Simulation summary

MgAl2O4 spinel in Fd-3m, no. 227, biaxial ε_∥ = -1.5%, (110) plane | GGA-PBEsol | electron effective mass m* 0.38 m0
Ca2 O6 Sn1 Ta1 in R3, no. 146 | MACE-MPA-0 (machine-learned potential) | compression modulus 95 GPa
Ca2 Co4 Si3 Ta1 in P-4m2, no. 115, at the lattice parameters of Ca2TaIr4Si3 | SevenNet-0 (machine-learned potential) | isotropic shear modulus μ (Hill approximation) 27.87 GPa | VRH-averaged elastic modulus E 71.98 GPa | single-crystal elastic constant C11 107.5 GPa | single-crystal elastic constant C12 41.61 GPa | single-crystal elastic constant C13 42.37 GPa | single-crystal elastic constant C33 65.44 GPa
Lu1 N2 Y1 in P-3m1, no. 164, biaxial ε_∥ = -1.2%, (0001) plane | HSE | atomic volume 13.8 Å^3/atom
Al1 Fe1 Ge1 in I4mm, no. 107 | SCAN | electronic DOS in a window of about ±0.2 eV centered on the Fermi energy 0.189 states/eV per atom | mean Fermi velocity ⟨v_F⟩ 5.418 10⁵ m/s | spin polarization near the Fermi level 100 % | largest local magnetic moment (spin contribution) 1.216 Bohr magnetons
Hf1 Nb9 in P4/mmm, no. 123 | LDA | theoretical band-gap energy 0.00 eV
Cr1 Li2 O4 Pb1 in I-42m, no. 121 | HSE | net magnetization 0.25 Bohr magnetons per atom
Pd1 Pt5 S12 in C2/m, no. 12, +1.6% uniaxial deformation along [100] | CAM-B3LYP | theoretical E_g^dir 3.696 eV